Compound, Symmetry, Case, Method, Remark, Result
"bare, unpassivated (-111) surface of the monoclinic polymorph of ZrO2", -, "C atom (bonded to 2 H, N and C; one of 3 alike) of intact adsorbed Zr(NEtMe)4, coverage 0.75 per nm²", r2SCAN on r2SCAN+rVV10 geometries, -, "net Bader charge of the carbon atom in the ground state 0.39 e; QTAIM charge of C in the presence of the core hole, including the hole's charge -0.73 e; Bader electron gain ΔN of the adsorbate in response to core ionization (overestimates the transferred charge) 0.15; highest minus lowest initial-state C 1s core-level shift (CLS) among like atoms 0.13 eV"
hydroxylated (-111) surface of monoclinic HfO2 with 2.3 terminal and 2.3 bridging OH groups per nm², -, "C atom (bonded to O and Co, and to O of the surface) of intact adsorbed Co(CO)3(NO), coverage 0.76 per nm²", r2SCAN on r2SCAN+rVV10 geometries, a bond of the surface opens, net Bader charge of the carbon atom in the ground state 1.32 e
clean W(110), -, "C atom (in C4H10AlO; bonded to 3 H and Al) of the adsorbed product of the step AlMe2(OiPr) → AlMe(OiPr)* + Me*, coverage 0.88 per nm²", r2SCAN on r2SCAN+rVV10 geometries, "the product may have lower forms; a charge-transfer final state, so the main line may lie higher", "QTAIM charge of C in the presence of the core hole, including the hole's charge -1.36 e; Bader electron gain ΔN of the adsorbate in response to core ionization (overestimates the transferred charge) 0.80"
clean Ir(111), -, "C atom (bonded to O and 3 C) of intact adsorbed tBuOH, coverage 0.98 per nm²", r2SCAN on r2SCAN+rVV10 geometries, -, "net Bader charge of the carbon atom in the ground state 0.43 e; QTAIM charge of C in the presence of the core hole, including the hole's charge -0.63 e; Bader electron gain ΔN of the adsorbate in response to core ionization (overestimates the transferred charge) 0.38"
pristine GaN (10-10) facet, -, "C atom (bonded to 2 H and C, and to Ga of the surface) of intact adsorbed C2H4, coverage 1.01 per nm²", r2SCAN on r2SCAN+rVV10 geometries, -, "net Bader charge of the carbon atom in the ground state -0.40 e; QTAIM charge of C in the presence of the core hole, including the hole's charge -1.19 e; Bader electron gain ΔN of the adsorbate in response to core ionization (overestimates the transferred charge) 0.48"
(101) surface of α-cristobalite SiO2 with OCH3 at a coverage of 4.9 nm⁻², -, "C atom (in CH3; bonded to 3 H, and to C of the surface) of reacted GaMe3 (split into C2H6Ga (on O) and C2H6 (with CH3 from the slab, with no bond to the surface)), coverage 0.61 per nm²", r2SCAN on r2SCAN+rVV10 geometries, other products may be lower, "net Bader charge of the carbon atom in the ground state 0.00 e; QTAIM charge of C in the presence of the core hole, including the hole's charge -1.09 e; Bader electron gain ΔN of the adsorbate in response to core ionization (overestimates the transferred charge) 0.62"
bare zinc-blende ZnS(110), -, "C atom (bonded to H and 2 C) of intact adsorbed acetylacetone (enol), coverage 0.82 per nm²", r2SCAN on r2SCAN+rVV10 geometries, "less sure, as electrons probably drifted into a level that the hole pulls down", "QTAIM charge of C in the presence of the core hole, including the hole's charge -1.28 e; Bader electron gain ΔN of the adsorbate in response to core ionization (overestimates the transferred charge) 0.19"
pristine β-Si3N4(0001), -, "C atom (bonded to 3 H and Al, and to Si of the surface) of intact adsorbed AlMe2(OiPr), coverage 0.67 per nm²", r2SCAN on r2SCAN+rVV10 geometries, "the surface is metastable, as it has a lower form; at best metastable, as a reacted form is lower", "net Bader charge of the carbon atom in the ground state -0.77 e; QTAIM charge of C in the presence of the core hole, including the hole's charge -1.46 e; Bader electron gain ΔN of the adsorbate in response to core ionization (overestimates the transferred charge) 0.23"
bare anatase TiO2(101), -, "C atom (bonded to 3 H and C; one of 2 alike) of intact adsorbed iPrOH, coverage 0.86 per nm²", r2SCAN on r2SCAN+rVV10 geometries, -, "net Bader charge of the carbon atom in the ground state 0.04 e; QTAIM charge of C in the presence of the core hole, including the hole's charge -1.10 e; Bader electron gain ΔN of the adsorbate in response to core ionization (overestimates the transferred charge) 0.08; highest minus lowest initial-state C 1s core-level shift (CLS) among like atoms 0.26 eV"
am-Al2O3 with a surface OH concentration of 7.2 per nm², -, "C atom (in C12H33N4Zr; bonded to 3 H and C; C-C 1.52 Å; one of 3 alike) of reacted Zr(NEtMe)4 (turned into C12H33N4Zr (with H from the slab, on O)), coverage 0.45 per nm²", r2SCAN on r2SCAN+rVV10 geometries, "one small patch, and a learned potential made the glass; the surface is metastable, as it has a lower form; other products may be lower", "net Bader charge of the carbon atom in the ground state 0.10 e; QTAIM charge of C in the presence of the core hole, including the hole's charge -1.07 e; Bader electron gain ΔN of the adsorbate in response to core ionization (overestimates the transferred charge) 0.04; highest minus lowest initial-state C 1s core-level shift (CLS) among like atoms 0.15 eV"
clean Cu(111), -, "C atom (bonded to O and Co, and to Cu of the surface; one of 2 alike) of intact adsorbed Co(CO)3(NO), coverage 1.14 per nm²", r2SCAN on r2SCAN+rVV10 geometries, -, "net Bader charge of the carbon atom in the ground state 0.93 e; QTAIM charge of C in the presence of the core hole, including the hole's charge 0.31 e; Bader electron gain ΔN of the adsorbate in response to core ionization (overestimates the transferred charge) 0.90; highest minus lowest initial-state C 1s core-level shift (CLS) among like atoms 0.12 eV"
4H-silicon carbide, -, "beryllium–oxygen defect pair (Be_Si–O_i), 4H polytype, charge -2, on the Si site with 4 C at 1.89 to 1.90 Å", r2SCAN, -, mean Bader charge on 2 C atoms at 3.2 Å from the defect centre -2.71 e; Bader charge on a single Si atom at 3.3 Å from the defect centre 2.77 e; mean Bader charge on 2 Si atoms at 3.5 Å from the defect centre 2.74 e
p(2×2) asymmetric-dimer reconstruction of clean Ge(100), -, "C atom (bonded to 3 H and N; one of 6 alike) of intact adsorbed ZrCp(NMe2)3, coverage 0.78 per nm²", r2SCAN on r2SCAN+rVV10 geometries, -, "net Bader charge of the carbon atom in the ground state 0.27 e; QTAIM charge of C in the presence of the core hole, including the hole's charge -0.81 e; Bader electron gain ΔN of the adsorbate in response to core ionization (overestimates the transferred charge) 0.20; highest minus lowest initial-state C 1s core-level shift (CLS) among like atoms 0.54 eV"
trigonal Nb2N (diniobium nitride), "P-31m, #162", "carbon interstitial, another low site, C takes a site of N and pushes that atom out, C next to 6 Nb, host N displaced off the lattice sites, 0.03 Å from the nearest ideal N site", r2SCAN, -, q_Bader(C) -1.92 e; carbon atomic volume V from Bader partitioning 10.9 Å³
bare GaAs(110), -, "C atom (bonded to 2 H, C and Al; one of 2 alike) of intact adsorbed AlEt3, coverage 0.74 per nm²", r2SCAN on r2SCAN+rVV10 geometries, "partly dissociated, with a bond stretched by over 18%", "net Bader charge of the carbon atom in the ground state -0.66 e; QTAIM charge of C in the presence of the core hole, including the hole's charge -1.33 e; Bader electron gain ΔN of the adsorbate in response to core ionization (overestimates the transferred charge) 0.19"
H-terminated Si(100)-(2×1) (one H per dimer atom), -, "C atom (in C4H10O2Sb; bonded to 3 H and C; one of 2 alike) of the adsorbed product of the step Si-H* + Sb(OEt)3 → Si-Sb(OEt)2* + EtOH, coverage 0.85 per nm²", r2SCAN on r2SCAN+rVV10 geometries, "the product may have lower forms; less sure, as electrons probably drifted into a level that the hole pulls down", "QTAIM charge of C in the presence of the core hole, including the hole's charge -1.12 e; Bader electron gain ΔN of the adsorbate in response to core ionization (overestimates the transferred charge) 0.17"
hydroxylated (0001) surface of hexagonal La2O3 with 10.0 OH groups per nm², -, "C atom (bonded to H, O and 2 C) of intact adsorbed iPrOH, coverage 0.83 per nm²", r2SCAN on r2SCAN+rVV10 geometries, "one of several forms of this termination; the surface is metastable, as it has a lower form; a little less sure, as it converged slowly", "QTAIM charge of C in the presence of the core hole, including the hole's charge -0.55 e; Bader electron gain ΔN of the adsorbate in response to core ionization (overestimates the transferred charge) 0.12"
"fluorinated wurtzite ZnO(10-10), with 11.9 F per nm²", -, "C atom (bonded to 2 O and C) of intact adsorbed acetic acid, coverage 0.75 per nm²", r2SCAN on r2SCAN+rVV10 geometries, "the surface is metastable, as it has a lower form", net Bader charge of the carbon atom in the ground state 1.60 e
Mo3Al, Pm-3n, "C trapped at a vacancy of Al, C next to 6 Mo", r2SCAN, -, q_Bader(C) -1.21 e; carbon atomic volume V from Bader partitioning 11.8 Å³
clean Co(0001), -, "C atom (bonded to 4 C) of intact adsorbed tBuCOOH, coverage 1.19 per nm²", r2SCAN on r2SCAN+rVV10 geometries, "the hole is probably overscreened in this small cell; a charge-transfer final state, so the main line may lie higher", "QTAIM charge of C in the presence of the core hole, including the hole's charge -0.98 e; Bader electron gain ΔN of the adsorbate in response to core ionization (overestimates the transferred charge) 0.55"
"NiSi(010) (clean surface, Pnma indexing, b = shortest axis)", -, "C atom (bonded to 3 H and N; one of 4 alike) of intact adsorbed Hf(NEtMe)4, coverage 0.44 per nm²", r2SCAN on r2SCAN+rVV10 geometries, "the thin slab distorts; the surface is metastable, as it has a lower form", net Bader charge of the carbon atom in the ground state 0.36 e; highest minus lowest initial-state C 1s core-level shift (CLS) among like atoms 0.30 eV
amorphous Ta2O5 with 4.7 OH per nm², -, "C atom (in C3H7AlO; bonded to 3 H and C; 1.6 Å above the adsorbate-free surface's top heavy atom) of the adsorbed product of the step O-H* + O-AlMe(OiPr)* → (O)2Al(OiPr)* + CH4 (earlier: AlMe2(OiPr) monomer binds at O-H and loses Me as CH4), coverage 0.79 per nm²", r2SCAN on r2SCAN+rVV10 geometries, "one small patch, and a learned potential made the glass; the surface is metastable, as it has a lower form; the product may have lower forms", "net Bader charge of the carbon atom in the ground state 0.01 e; QTAIM charge of C in the presence of the core hole, including the hole's charge -1.13 e; Bader electron gain ΔN of the adsorbate in response to core ionization (overestimates the transferred charge) 0.07"
pristine AlN (10-10) facet, -, "C atom (in C9H17N2Zr; bonded to H, 2 C and Zr; one of 5 alike) of reacted ZrCp(NMe2)3 (split into C9H17N2Zr (on Al and N) and C2H6N (on Al)), coverage 0.59 per nm²", r2SCAN on r2SCAN+rVV10 geometries, other products may be lower, "net Bader charge of the carbon atom in the ground state -0.23 e; QTAIM charge of C in the presence of the core hole, including the hole's charge -1.28 e; Bader electron gain ΔN of the adsorbate in response to core ionization (overestimates the transferred charge) 0.26; highest minus lowest initial-state C 1s core-level shift (CLS) among like atoms 0.21 eV"
clean Mo(110), -, "C atom (bonded to 3 H and N; one of 4 alike) of intact adsorbed Zr(NEtMe)4, coverage 0.65 per nm²", r2SCAN on r2SCAN+rVV10 geometries, -, "net Bader charge of the carbon atom in the ground state 0.31 e; QTAIM charge of C in the presence of the core hole, including the hole's charge -0.80 e; Bader electron gain ΔN of the adsorbate in response to core ionization (overestimates the transferred charge) 0.55; highest minus lowest initial-state C 1s core-level shift (CLS) among like atoms 0.32 eV"